First-principles data

Formula  Case  Method  Remark  Shortest centre–ligand Co–C bond distance [angstrom]  Largest Co–C separation between centre and ligand [angstrom]  Co-O internuclear distance [angstrom]  EtCp-Co-O angle [degrees]
gaseous Co(EtCp)(OH)⁺  singlet, cation of: (ethylcyclopentadienyl)(hydroxo)cobalt  ωB97X-D3(BJ)  a ground state's spin is unsure  1.985  2.059  1.667  154